{"formula": "Ti4SiN3", "sg": "P63/mmc, no. 194", "xc": "DFT-HSE06", "calculated energy gap [eV]": 0.00}
{"formula": "Y2Zr2O7", "sg": "C2/m, no. 12", "xc": "DFT-HSE06", "calculated energy gap [eV]": 5.98}
{"formula": "Y6Au2Al", "sg": "Immm, no. 71", "xc": "DFT-r2SCAN", "calculated energy gap [eV]": 0.00}
{"formula": "ZnGa2Cl6", "sg": "C2/c, no. 15", "xc": "DFT-HSE06", "calculated energy gap [eV]": 4.63}
{"formula": "FeTiSbO6", "sg": "P-31c, no. 163", "xc": "DFT-HSE06", "calculated energy gap [eV]": 3.37}
{"formula": "Th4CmO10", "sg": "I4/mmm, no. 139", "xc": "DFT-HSE06", "calculated energy gap [eV]": 1.23}
{"formula": "CsTlFe2Br8", "sg": "P-1, no. 2", "xc": "DFT-HSE06", "calculated energy gap [eV]": 2.91}
{"formula": "CrSbBr6", "sg": "C2, no. 5", "xc": "DFT-HSE06", "calculated energy gap [eV]": 2.25}
{"formula": "C2H4N4O", "sg": "P21/c, no. 14", "xc": "DFT-HSE06", "calculated energy gap [eV]": 5.39}
{"formula": "C14H9LaN2O10", "sg": "P-1, no. 2", "xc": "DFT-HSE06", "calculated energy gap [eV]": 3.40}
{"formula": "LiCaPO4", "sg": "P31c, no. 159", "xc": "DFT-HSE06", "calculated energy gap [eV]": 6.94}
{"formula": "Cs3K2YF9", "sg": "P-3m1, no. 164", "xc": "DFT-HSE06", "calculated energy gap [eV]": 0.00}